Computed values

| Crystal | Space group | Case | Theory | Result |
|---|---|---|---|---|
| HfZrTaS6 | P312 | - | HSE06+D3(BJ) | calculated band gap 0.00 eV |
| CaCu3Sn4O12 | Im-3, No. 204 | neutral tin monovacancy, 40-atom cell | r²SCAN | net spin moment of the cell 2 μB; largest spin moment on one atom 0.244 μB |